Calculated properties

Formula  Symmetry  System  Theory  Energy relative to the R3m ordering with 29% unlike pairs [meV atom⁻¹]
Mg3Zn4O7  R3m  R3m order with 43% unlike pairs  PBE  -3.414
Zn7S4Se3  R3m  R3m order with 14% unlike pairs  LDA  -0.109